LiZrPd6 (P4/mmm) / r²SCAN / E_form: -0.57 eV/atom
Ti53GaC27N27 (P1) / r²SCAN / E_form: -1.46 eV/atom
cadmium diphosphide (CdP2) (Pna21) / r2SCAN+rVV10 / E_form: -0.18 eV/atom
Ba2Ga6O11 (Pnnm) / r²SCAN / E_form: -2.37 eV/atom
IrSn3S (P4/nmm) / r2SCAN+rVV10 / E_form: -0.28 eV/atom
zinc-blende beryllium selenide (F-43m) / r2SCAN+rVV10 / E_form: -0.94 eV/atom
KGeTaO5 (C2/c) / HSE06 / E_form: -2.36 eV/atom
Sr2FeSbO6 (C2/m) / r2SCAN+rVV10 / E_form: -2.46 eV/atom
VNi12Ge3 (P4/mmm) / r2SCAN+rVV10 / E_form: -0.25 eV/atom
Ta4VSi3 (I4/mcm) / r²SCAN / E_form: -0.65 eV/atom
Ag4SnSe5 (I4/m) / r2SCAN+rVV10 / E_form: -0.20 eV/atom
SrMg11Pd (C2/m) / r²SCAN / E_form: -0.14 eV/atom